## ordered CdSn0.5Ge0.5O3 [R3, rhombohedral]
SevenNet-l3i5+D3(BJ) (machine-learned potential) results
shear modulus (VRH average): 71.76 GPa
Hill-averaged Young's modulus: 187.7 GPa
c11: 309.9 GPa
c12: 148.7 GPa
c13: 107.8 GPa
c33: 184.4 GPa

## ThCu4Al8 [I4/mmm, tetragonal]
PET-OMat-S (machine-learned potential) results
shear modulus (VRH average): 53.06 GPa
Hill-averaged Young's modulus: 135.4 GPa
c11: 180.9 GPa
c12: 57.16 GPa
c13: 67.69 GPa
c33: 159.7 GPa

## ordered In0.25Ga0.75Se0.75S0.25 [P3m1, trigonal]
PET-OMat-S+D3(BJ) (machine-learned potential) results
shear modulus (VRH average): 19.34 GPa
Hill-averaged Young's modulus: 48.47 GPa
c11: 87.62 GPa
c12: 27.57 GPa
c13: 11.05 GPa
c33: 43.45 GPa

## ordered InP0.75Sb0.25 [Cm, monoclinic]
DFT (PBEsol) results
shear modulus (VRH average): 28.09 GPa
Hill-averaged Young's modulus: 72.66 GPa
polycrystalline Poisson's ratio ν (Hill average): 0.294
empirical-model Hv: 4.241 GPa
polycrystalline P-wave velocity: 4.346 km/s
polycrystalline transverse sound velocity: 2.349 km/s

## beta-trimagnesium diarsenide
PET-OMAD-S (machine-learned potential) results
shear modulus (VRH average): 24.47 GPa
Hill-averaged Young's modulus: 63.78 GPa
c11: 97.08 GPa
c12: 45.05 GPa
c13: 29.98 GPa
c33: 85.99 GPa

## ordered Cd0.5Zn0.5WO4 [P2, monoclinic]
CHGNet 0.3.0 (machine-learned potential) results
shear modulus (VRH average): 26.13 GPa
Hill-averaged Young's modulus: 72.65 GPa
polycrystalline Poisson's ratio ν (Hill average): 0.390
polycrystalline P-wave velocity: 4.399 km/s
polycrystalline transverse sound velocity: 1.868 km/s
Debye temperature derived from elastic moduli: 271.3 K

## In2AlAs3 [I-4m2, tetragonal], at the lattice parameters of In2AlP3
PET-MAD-S 1.6 (machine-learned potential) results
shear modulus (VRH average): 28.27 GPa
Hill-averaged Young's modulus: 76.99 GPa
c11: 137.6 GPa
c12: 59.45 GPa
c13: 81.54 GPa
c33: 115.6 GPa

## CsCdI3 [Pm-3m]
DFT (r2SCAN) results
shear modulus (VRH average): 10.84 GPa
Hill-averaged Young's modulus: 27.97 GPa
c11: 38.67 GPa
c12: 13.92 GPa
c44: 9.93 GPa

## ordered MgS0.25Se0.5Te0.25 [Pm, monoclinic]
DFT (PBEsol) results
shear modulus (VRH average): 14.00 GPa
Hill-averaged Young's modulus: 38.14 GPa

## barium metatitanate (BaTiO3) [Pm-3m, cubic], at the lattice parameters of PbTiO3
SevenNet-l3i5 (machine-learned potential) results
shear modulus (VRH average): 111.8 GPa
Hill-averaged Young's modulus: 282.9 GPa
c11: 334.8 GPa
c12: 133.7 GPa
c44: 120.0 GPa
polycrystalline Poisson's ratio ν (Hill average): 0.265
experimental value: unstrained BaTiO3 (P4mm): Poisson's ratio = 0.3 (ceramic, approximate value); unstrained BaTiO3 (cubic, Pm-3m): Young's modulus = 120 GPa (ceramic, above Tc), C11 = 214 GPa, C12 = 140 GPa, C44 = 119 GPa; unstrained BaTiO3 (tetragonal, P4mm): shear modulus = 67 GPa (polycrystal, 293 K, isotropic average from single-crystal data)

## ScInN2 [P3m1]
DFT (PBEsol) results
shear modulus (VRH average): 46.84 GPa
Hill-averaged Young's modulus: 126.3 GPa
c11: 224.5 GPa
c12: 124.1 GPa
c13: 106.7 GPa

## ordered MnS0.5Te0.5 [R-3m, rhombohedral]
PET-OMat-S (machine-learned potential) results
shear modulus (VRH average): 33.79 GPa
Hill-averaged Young's modulus: 82.99 GPa
c11: 90.71 GPa
c12: 32.22 GPa
c13: 26.22 GPa
c33: 107.5 GPa